Simulation summary

W→Ru substitution (W in place of Ru) at the Σ3 (111)[1-10] symmetric tilt GB in CsCl-structure RuAl (one solute atom per 0.62 nm²) was studied in r2SCAN (remark: not checked against measurements; the fracture surfaces are metastable), where its free-surface minus interface segregation energy per solute atom (Rice-Wang, negative = embrittling), with the solute at its as-cleaved surface site equals 0.38 eV, its change in ideal work of separation per area, solute remaining where cleavage leaves it equals 0.10 J m⁻² and its surface segregation energy from a substitutional site in bulk RuAl, solute left at its as-cleaved site (negative if bound) equals -0.42 eV.
Within r2SCAN, zirconium at the sigma-3 (110) CSL twist boundary of body-centred cubic Mo (one solute atom per 0.84 nm²) (remark: only its sign was checked against measurements) is found to have a Rice-Wang embrittlement energy per solute atom, signed negative for embrittlers and positive for cohesion enhancers, solute at its lowest-energy site on either fracture surface of -1.05 eV and a change in the Griffith work of interfacial separation due to the solute (most stable site on either fracture surface) of -0.20 J m⁻².
silver at the Σ7 (111) twist boundary in face-centered cubic copper (one solute atom per 1.16 nm²) was studied in r2SCAN (remark: only its sign was checked against measurements), where its Rice-Wang embrittlement energy per solute atom, signed negative for embrittlers and positive for cohesion enhancers, solute at its lowest-energy site on either fracture surface equals -0.42 eV and its change in the Griffith work of interfacial separation due to the solute (most stable site on either fracture surface) equals -0.06 J m⁻².
Within r2SCAN, B at the Mo/SiO2 coincidence phase boundary, (110) plane of Mo against the O-terminated (0001) plane of α-quartz SiO2 (one solute atom per 1.19 nm², matched at 17:6 surface cells, rotated by 4.7°, SiO2 strained by -0.9% and -4.3%) (remark: this method missed its lab check; an idealized interface, with no sites tried inside the SiO2; the partner has distorted; the conductor would break within itself first; the fracture surfaces are metastable; the bare oxygen-rich face may have a lower form) is found to have a ΔW_sep per solute atom (Rice-Wang), solute on the Mo fracture surface, negative for embrittlement of -0.78 eV and a change in work of separation per unit area (solute on the Mo fracture surface) of -0.10 J m⁻².
Ru at the coincidence boundary between Cu (111) and 3C-SiC (-1-1-1) terminated by C (one solute atom per 0.72 nm², matched at 13:9 surface cells, rotated by 13.9°, SiC strained by -1.4% and -1.4%) was studied in RPBE (remark: the same calculation in r2SCAN missed its lab check; an idealized interface, with no sites tried inside the SiC; includes a transfer of charge that parted faces wouldn't have), where its ΔW_sep per solute atom (Rice-Wang), solute on the SiC fracture surface, negative for embrittlement equals 0.31 eV.
Within RPBE, Cl at the (11-21)[1-100] symmetric tilt grain boundary in hcp Ru (one solute atom per 0.84 nm²) (remark: only its sign in r2SCAN was checked against measurements) is found to have a Rice-Wang embrittlement energy per solute atom, signed negative for embrittlers and positive for cohesion enhancers, solute at its lowest-energy site on either fracture surface of -5.42 eV.
B-doped Cu(111)/bcc Ta(110) coincidence interface (one solute atom per 0.78 nm², matched at 14:10 surface cells, rotated by 10.2°, Ta strained by 3.1% and -2.7%) was studied in PBEsol (remark: the same calculation in r2SCAN missed its lab check; an idealized interface, with no sites tried inside the Ta; the conductor would break within itself first), where its ΔW_sep per solute atom (Rice-Wang), solute on the Cu fracture surface, negative for embrittlement equals 1.46 eV.
Within RPBE, Ru in fcc Ir at the Σ = 11 symmetric tilt boundary, GB plane (113), rotation axis [1-10] (one solute atom per 0.86 nm²) (remark: only its sign in r2SCAN was checked against measurements) is found to have a Rice-Wang embrittlement energy per solute atom, signed negative for embrittlers and positive for cohesion enhancers, solute at its lowest-energy site on either fracture surface of -0.04 eV.
Within r2SCAN, Zn on the Al site at the (112)[1-10] symmetric tilt grain boundary in θ-CuAl2 (one solute atom per 0.83 nm²) (remark: not checked against measurements; the fracture surfaces are metastable) is found to have a Rice-Wang embrittlement energy per solute atom, signed negative for embrittlers and positive for cohesion enhancers, solute at its lowest-energy site on either fracture surface of -0.11 eV, a change in the Griffith work of interfacial separation due to the solute (most stable site on either fracture surface) of -0.02 J m⁻² and an energy to transfer the solute from a substitutional site in bulk CuAl2 to its most stable site on either fracture surface of -0.44 eV.
Within r2SCAN, C segregant at the Ti-terminated Ir(111)/TiN(111) coincidence interface (one solute atom per 1.02 nm², matched at 16:13 surface cells, rotated by 13.9°, TiN strained by 0.8% and 0.8%) (remark: this method missed its lab check; an idealized interface, with no sites tried inside the TiN; the conductor would break within itself first) is found to have a ΔW_sep per solute atom (Rice-Wang), solute on the Ir fracture surface, negative for embrittlement of -0.18 eV and a change in work of separation per unit area (solute on the Ir fracture surface) of -0.03 J m⁻².
Within PBEsol, cobalt at the coincidence-lattice interface between Ru(0001) and the Ta-terminated (0001) face of WC-type TaN (one solute atom per 1.01 nm², matched at 16:13 surface cells, rotated by 13.9°, TaN strained by 2.2% and 2.2%) (remark: the same calculation in r2SCAN missed its lab check; an idealized interface, with no sites tried inside the TaN; the conductor would break within itself first) is found to have a ΔW_sep per solute atom (Rice-Wang), solute on the Ru fracture surface, negative for embrittlement of 0.40 eV.
Ti occupying an interfacial Si site in the coincidence-matched Si-terminated CoSi2(111)/β-Si3N4(0001) heterostructure (one solute atom per 0.49 nm², matched at 4:1 surface cells, rotated by 0°, Si3N4 strained by -1.2% and -1.2%) was studied in RPBE (remark: the same calculation in r2SCAN missed its lab check; an idealized interface, with no sites tried inside the Si3N4; the fracture surfaces are metastable; includes a transfer of charge that parted faces wouldn't have), where its ΔW_sep per solute atom (Rice-Wang), solute on the Si3N4 fracture surface, negative for embrittlement equals 0.39 eV.